Simulation summary

Calculations on an O vacancy near the interface of SiO2 on both polar faces of 4H-SiC (2.6 Å into a-SiO2 from interface 1, SiO2/4H-SiC(0001) (Si face), 2 Si neighbors) with r2SCAN (remark: one site in one model; a metastable level in HSE06; the carrier is trapped on other atoms nearby; not converged with the cell's size; the same calculation in HSE06 missed its lab check) yield a transition level above valence band of 4H-SiC (+2/+1) of 0.61 eV. With HSE06, we obtain for an O vacancy near the Al2O3/4H-SiC(0001) interface (C-face (000-1) 4H-SiC/a-Al2O3 interface 2, site 4.3 Å into the Al2O3, bonded to 3 Al) (remark: one site in one model; not converged with the cell's size; a lower structure may be missing; this method missed its lab check) a transition level above valence band of 4H-SiC (+2/0) of 1.52 eV, a transition level below conduction band of 4H-SiC (+2/0) of 1.61 eV, a transition level above valence band of amorphous Al2O3 (+2/0) of 3.58 eV and a transition level below conduction band of amorphous Al2O3 (+2/0) of 1.86 eV.